Calculated properties

Formula  Symmetry  System  Functional  Remark  E_form [eV]
Sc₆SiAs₂Se₃  C2/m, monoclinic  neutral vacancy on the As sublattice, relative to the pure elements, supercell of 36 atoms  BEEF-vdW  doubtful: it includes the strain energy of another functional's geometry  3.36